According to DFT-PBEsol, LaCuSe$_{2}$ (lanthanum copper selenide) in Pmma (fixed LaCuS$_{2}$ cell) has an electronic density of states near the Fermi level (within about 0.2 eV) of 0.156 states/eV per atom.

At the MS2 level, MgPt2In in P4/mmm shows an electronic density of states near the Fermi level (within about 0.2 eV) of 0.251 states/eV per atom.

At the DFT-PBEsol level, CHf$_{3}$N$_{3}$Zr in Pm-3m shows an electronic density of states near the Fermi level (within about 0.2 eV) of 0.275 states/eV per atom.

At the LDA (VWN) level, the Ta-W compound TaW in Fd-3m shows an electronic density of states near the Fermi level (within about 0.2 eV) of 0.713 states/eV per atom and an average electron speed at the Fermi level of 6.776 10⁵ m/s.